When FE Hf0.5Zr0.5O2(111) (Pca2_1) between (111)-oriented iridium plates with no voltage across them (6 cation planes thick, ordered alloy, fcc Ir strained to fit the film, abrupt single-domain model, polarization counted from cubic fluorite, with 1/2 O removed and 1/2 N added for each outermost cation at its top interface, polarized toward the top interface, at the interface that the polarization points away from) is calculated with r²SCAN+rVV10 (remark: not checked against measurements), the areal density of contacts from the film's Zr to the electrode's Ir is 13.3 per nm², the shortest length of contacts from the film's Zr to the electrode's Ir is 3.06 Å and the mean length of contacts from the film's Zr to the electrode's Ir is 3.39 Å.